Calculated properties

At the r²SCAN+rVV10 level, BiLiNa2O4 in P2/c shows a volume of 12 A^3/atom.
At the r²SCAN+U level, Mn35O40Sb2 in P-1 shows a volume of 11 A^3/atom.